Calculated properties

1. kesterite-type copper zinc tin sulphide, Sc atom occupying a Zn lattice site (Sc_Zn), 1/4 substitution: r2SCAN substitution energy -1.51 eV